| Formula | Space group | System | Functional | Calculated E_g [eV] |
|---|---|---|---|---|
| Na2GeN2 | I4/mmm | under biaxial strain of -1.5% in the (100) plane | HSE06 hybrid DFT | 1.4 |